Computed values

formula	symmetry	system	functional	remark	result
TaNb2AlCN3	Pmm2	-	r²SCAN	-	ΔEf -1.0 eV atom⁻¹
MgGeO2(001) surface	Pnma	15.1 Å film	r²SCAN	-	avg. NN distance rNN 1.895 Å; slab thickness d between the centres of the outermost atoms 13.75 Å; minimum distance between any two atoms 1.824 Å
ordered Al0.75Ga0.25P0.5As0.5	Fmm2	-	DFT-LDA	-	ΔE_mix vs. P-4m2 Al2PAs and P-4m2 Ga2PAs 2.481 meV atom⁻¹
InGaNAs	R3m	-	DFT-LDA	-	mean density of states in a window of roughly ±0.2 eV centred on EF 0.271 states/eV per atom
ordered Zr0.5Ti0.5S2	P-3m1	neutral Zr self-interstitial (Zr_i), under +1% of biaxial strain in the (0001) plane, 24-atom cell	DFT-LDA	doubtful	total magnetic moment per cell 0.000 μB; max. atomic spin moment ms 0.000 μB
CuAl2	I4/mmm	Pt substituting for Cu, 1 in 9	MACE-MPA-0 (machine-learned potential)	doubtful: it includes the strain energy of another functional's geometry	substitution energy E_sub -1.8 eV
ordered MgSn0.5Si0.5N2	I-4	substitutional Ge impurity at the Sn site (Ge_Sn), 1 in 4	GGA-PBE	doubtful: it includes the strain energy of another functional's geometry	substitution energy E_sub -0.8 eV
ordered Sn0.2Si0.3Ge0.5	Cm	neutral Ge vacancy (V_Ge) (site 2 of 3), 30-atom cell, from the pure elements	PET-MAD-S 1.6 (machine-learned potential)	-	formation energy E_f 2.2 eV
TiFeB2	Pmn21	-	GGA-PBE	not the ground state	lattice constant a 3.017 Å; length of lattice vector b 5.583 Å; lattice parameter c 4.384 Å
rutile-type IrO2	-	-	rVV10	-	mean density of states in a window of roughly ±0.4 eV centred on EF 0.473 states/eV per atom
TiMoSi4(001) surface	P2/c	5.9 Å film	GGA-PBEsol	-	surface formation energy 2.1 J m⁻²
rock-salt TiN(001) surface	Fm-3m	4.2 Å film	rev-vdW-DF2	doubtful: it includes the strain energy of another functional's geometry	surface formation energy 1.6 J m⁻²
SiC	Cmc21	substitutional In impurity at the Si site (In_Si) (site 2 of 2), under +2% of biaxial strain in the (11-20) plane, 25% In	r²SCAN	doubtful	total magnetic moment per cell 0.347 μB; max. atomic spin moment ms 0.170 μB
CoCu(001) surface	Pmmn	5.0 Å film	GGA-PBEsol	-	mean density of states in a window of roughly ±0.2 eV centred on EF 1.032 states/eV per atom; spin polarization P close to the Fermi level -61.82 %; max. atomic spin moment ms 1.626 μB
CdSn5O6	Pm	-	r2SCAN+rVV10	-	mean density of states in a window of roughly ±0.4 eV centred on EF 0.082 states/eV per atom
ilmenite-type LiNbO3	-	substitutional F impurity at the O site (F_O), 1 in 24	GGA-PBEsol	-	total magnetic moment per cell 1 μB; max. atomic spin moment ms 0.175 μB